Within r2SCAN, the Si–Ge complex (Si_Y–Ge_Y) in bixbyite yttrium oxide (charge state -2, at the Y site coordinated by 6 O at 2.25–2.33 Å) (remark: such values missed their lab check, which had only other elements) is found to have an initial-state Y 3d ΔBE referenced to the defect-free host (1 atom, distance to defect center 3.2 Å, algebraic minimum over 2 nonequivalent sites at that distance) of -0.31 eV, an initial-state Y 3d core-level binding energy shift relative to the pristine crystal for an atom 3.2 Å from the defect center (higher value of 2 inequivalent site types at that distance) of -0.06 eV, an initial-state shift in Y 3d core-electron binding energy (ΔCEBE) from its perfect-crystal value, for a single atom 4.7 Å from the defect center of -0.87 eV and an initial-state shift in Y 3d core-electron binding energy (ΔCEBE) from its perfect-crystal value, for a single atom 5.1 Å from the defect center of -0.77 eV.